First-principles data

Calculations on the (1 0 0) surface plane of ZrTa5C6 (C2/m) (14.4 Å slab) with PET-MAD-S 1.6 (machine-learned potential) yield a specific surface energy of 3.7 J/m².

With revPBE, we obtain for the (010) surface of HfPdSi (Pnma) (7.7 Å film) (remark: doubtful: it includes the strain energy of another functional's geometry) a specific surface energy of 2.1 J/m².

Calculations on the (1 1 1) surface plane of L12 CuNi3 (10.1 Å slab) with DFT-r2SCAN (remark: doubtful: it includes the strain energy of another functional's geometry) yield a specific surface energy of 2.0 J/m².

Calculations on the (11-20) surface plane of ZnHfSb2 (R3m) (4.5 Å slab) with PET-OMat-S (machine-learned potential) yield a specific surface energy of 0.2 J/m².

With PBE+U, we obtain for the (1 0 0) surface plane of MgTiO3 (C2/m) (12.7 Å slab) (remark: doubtful: it includes the strain energy of another functional's geometry) a specific surface energy of 0.3 J/m².

With DFT-r2SCAN, we obtain for the (10-10) surface plane of NbSiC2 (P63mc) (13.7 Å slab) a specific surface energy of 1.5 J/m².

With PET-OMat-S (machine-learned potential), we obtain for the (11-20) surface plane of InAlP2 (P3m1) (18.0 Å slab) a specific surface energy of 0.6 J/m².

With DFT-PBEsol, we obtain for the (11-20) surface plane of Pb4SnSeTe4 (R3m) (6.8 Å slab) a specific surface energy of 0.5 J/m².

Calculations on the (0 1 0) surface plane of Nb2Se3 (P21/m) (6.9 Å slab) with r²SCAN+D3(BJ)-ATM yield a specific surface energy of 1.0 J/m².

With DFT-PBE, we obtain for the (0 0 1) surface plane of C54-TiSi2 (10.7 Å slab) a specific surface energy of 1.9 J/m².

Calculations on the (111) surface of Cu2O (Pn-3m) (4.9 Å film) with DFT-PBEsol yield a specific surface energy of 0.9 J/m².

Calculations on the (0 0 1) surface plane of NaCl-type SrTe (13.4 Å slab) with DFT-r2SCAN yield a specific surface energy of 0.3 J/m².

Calculations on the (1 1 0) surface plane of Fe2PtPd (Pmmm) (4.3 Å slab) with DFT-PBE (remark: doubtful: it includes the strain energy of another functional's geometry) yield a specific surface energy of 1.6 J/m².

Calculations on the (0001) surface plane of Fe3Ni2 (R-3m) (4.0 Å slab) with vdW-DF2 (remark: doubtful: it includes the strain energy of another functional's geometry) yield a specific surface energy of 1.9 J/m².

Calculations on the (110) surface of B2 NiAl (Pm-3m) (6.1 Å film) with DFT-PBE yield a specific surface energy of 1.8 J/m².

With LDA (VWN), we obtain for the (11-20) surface of CaZn2Sb2 (P-3m1) (8.8 Å film) (remark: doubtful: it includes the strain energy of another functional's geometry) a specific surface energy of 0.6 J/m².

With DFT (LDA), we obtain for the (1 0 0) surface plane of CsPbBr3 (I4/mcm) (11.9 Å slab) a specific surface energy of 0.2 J/m².

Calculations on the (0001) surface plane of hexagonal close-packed Ti (4.6 Å slab) with DFT-PBE yield a specific surface energy of 1.9 J/m². In the lab, Ti (P63/mmc) shows a mean surface energy of 1.7 J/m².

Calculations on the (1 1 0) surface plane of Fe (Fm-3m) (10.8 Å slab) with PW91 (remark: doubtful) yield a specific surface energy of 3.4 J/m². As measured, Fe (phase not stated) has a mean surface energy of 1.95 J/m² (solid-vapor surface).

Calculations on the (11-20) surface plane of MgSiN2 (P3m1) (4.6 Å slab) with PET-OMat-S+D3(BJ) (machine-learned potential) yield a specific surface energy of 1.6 J/m².

Calculations on the (0 0 1) surface plane of Pd2Ni3 (C2/m) (16.4 Å slab) with DFT-PBEsol (remark: doubtful: it includes the strain energy of another functional's geometry) yield a specific surface energy of 2.4 J/m².

Calculations on the (1 1 0) surface plane of rock-salt BaS (Fm-3m) (15.7 Å slab) with DFT-PBE yield a specific surface energy of 0.7 J/m².

With vdW-DF-cx, we obtain for the (11-20) surface of Al2PAs (R3m) (3.9 Å film) (remark: doubtful: it includes the strain energy of another functional's geometry) a specific surface energy of 0.9 J/m².

With rigid-ion Morse (force field), we obtain for the (11-20) surface plane of CaZnO2 (R-3m) (4.8 Å slab) a specific surface energy of 1.4 J/m².

With DFT-PBEsol, we obtain for the (1 1 0) surface plane of MgZnO2 (P4/mmm) (8.5 Å slab) a specific surface energy of 0.9 J/m².

With DFT-PBEsol, we obtain for the (0 0 1) surface plane of monoclinic ZrO2 (10.6 Å slab) (remark: doubtful: it includes the strain energy of another functional's geometry) a specific surface energy of 1.8 J/m². As measured, ZrO2 (monoclinic, P21/c) has a mean surface energy of 1.9 J/m² (surface enthalpy, derived from calorimetric data).

With r²SCAN+D3(BJ), we obtain for the (11-20) surface plane of TiP-type HfP (9.1 Å slab) a specific surface energy of 2.2 J/m².

Calculations on the (1 1 0) surface plane of rock-salt PbS (4.2 Å slab) with DFT-PBEsol yield a specific surface energy of 0.3 J/m².

Calculations on the (0 1 0) surface plane of Zn4S3Se (Cm) (7.8 Å slab) with MACE-MPA-0 (machine-learned potential) yield a specific surface energy of 0.4 J/m².

Calculations on the (1 0 0) surface plane of LaMnFeGe2 (I-4m2) (4.1 Å slab) with DFT-PBE yield a specific surface energy of 1.4 J/m².

With DFT-PBEsol, we obtain for the (0 1 0) surface plane of CrB-type ZrNi (9.9 Å slab) a specific surface energy of 1.7 J/m².

Calculations on the (0 0 1) surface plane of Ir2Al9 (P21/c) (13.1 Å slab) with DFT-r2SCAN (remark: doubtful: it includes the strain energy of another functional's geometry) yield a specific surface energy of 1.8 J/m².